| Formula | Space group | Functional | Remark | Ti₃Te₂–Ti₃Se₂ mixing energy (I4/mmm endmembers as reference) [meV per atom] |
|---|---|---|---|---|
| Ti₃TeSe | Cmcm | HSE12 | doubtful: it includes the strain energy of another functional's geometry | 5.057 |